Calculated properties

[r²SCAN] tetragonal ScTaP₂ (scandium tantalum phosphide) in P4/mmm: density of states within about 0.2 eV of the Fermi energy = 0.475 states/eV per atom, Fermi velocity averaged over the Fermi surface = 7.111 10⁵ m/s